Computed values

We ran DFT (r2SCAN) on Ti5PdS10 (P-1) and found that its plasma energy is 1.32 eV, its √⟨v_F²⟩ is 2.75 ×10⁵ m/s, its ρλ is 81.7 ×10⁻¹⁶ Ω m², its minimum plasma frequency is 1.17 eV, its ħω_p (max) is 1.46 eV and its electrical resistivity times electron mean free path (ρ·λ) for transport along the best axis is 69.1 ×10⁻¹⁶ Ω m².
We ran DFT (r2SCAN) on ScTiCo2 (P4/mmm) and found that its DOS at the Fermi level is 0.40 per eV per atom.
We ran GW (G0W0 from r²SCAN) on GaSi3C3N (Pm) and found that its calculated electronic band gap is 3.94 eV.
When In2Mg3Sr2 (C2/m) is calculated with DFT (r2SCAN), the logarithmic derivative of the magnetic moment with respect to volume is 0.00 and the bulk modulus B is 32.3 GPa.
We ran DFT (r2SCAN) on NbYB4 (Immm) and found that its 4d-projected local density of states at the Fermi level per eV per yttrium atom is 0.14, its 4d-projected local density of states at the Fermi level per eV per niobium atom is 0.46 and its 2p-projected local density of states at the Fermi level per eV per boron atom is 0.049.
When C14H12O8S4 (P-1) is calculated with r²SCAN+rVV10, the C24 is -1.5 GPa, the C25 is -3.3 GPa, the C26 is 2.9 GPa, the C34 is -5.0 GPa, the C35 is -1.5 GPa and the C36 is 2.2 GPa.
We ran DFT (r2SCAN) on AuAgZr (Imm2) and found that its C_abs/V of a small sphere in water (400–700 nm) is 16 μm²/μm³ and its C_abs/V of a small sphere in water (700–1350 nm) is 4.8 μm²/μm³.
When InAgCu (Pnma) is calculated with DFT (r2SCAN), the colour parameter L* is 88, the color coordinate a* is -1, the colour coordinate b* is 0.00 and the colour coordinate C* (CIELAB) is 1.
We ran DFT (r2SCAN) on Np2CeK3O9 (Cm) and found that its n-type DOS effective mass is 33 m_0, its effective density of states for electrons at T = 300 K is 4.7e+21 cm^-3, its separation between the lowest conduction band and the next one of the same spin is 0.04 eV, its spin splitting between the conduction band edges is 0.02 eV, its m_h is 24 m_0 and its effective hole mass for density of states calculations is 10 m_0.
We ran DFT (r2SCAN) on Cu7Ni5La (Imm2) and found that its colour parameter L* is 80, its color coordinate a* is 1, its colour coordinate b* is 1 and its colour coordinate C* (CIELAB) is 2.
We ran r²SCAN+U on CuCaGe2O6 (C2/c) and found that its magnetisation μ_0M is 0.089 T.
When Ru3V2Ta (P4/mmm) is calculated with DFT (r2SCAN), the colour parameter L* is 83, the color coordinate a* is 1, the colour coordinate b* is -1 and the colour coordinate C* (CIELAB) is 1.
When Al2Ga2Au5 (P-1) is calculated with DFT (r2SCAN), the absolute value of the nuclear quadrupole coupling constant of aluminum is 7.92 MHz and the highest zero-field quadrupole resonance frequency of the Al nuclei is 2.30 MHz.
When ordered CdTe0.25Se0.75 (R3m) is calculated with r²SCAN+rVV10, the Pugh ratio (K/G) is 3.56, the P-wave velocity V_P is 3.50 km/s, the transverse sound velocity is 1.58 km/s, the Debye velocity is 1.78 km/s, the Debye characteristic temperature is 171 K and the amorphous limit of the lattice thermal conductivity is 0.39 W/mK.
When Cs8I4Br3 (C2/m) is calculated with r²SCAN+rVV10, the number of interstitial electrons per formula unit is 0.40.
When Sr2VF7 (P21/c) is calculated with r²SCAN+U, the m_h at 19° to [100] is 23 m_0.